Simulation summary

Crystal  Symmetry  Functional  Result
Cd2GeTe4  I-4  HSE06  calculated E_g^dir 1.29 eV; calculated fundamental gap including spin–orbit effects 1.00 eV; calculated direct band gap with SOC 1.00 eV
SnAuAsTe3  P2_1/m  r2SCAN+rVV10  average volume per atom 27.9 Å³ per atom
IrMgF6  R-3  r2SCAN  ab-plane hole mass 16 m_e; hole effective mass along [001] 15 m_e
AlZn2Au7  P3m1  HSE06  calculated band gap E_g 0.00 eV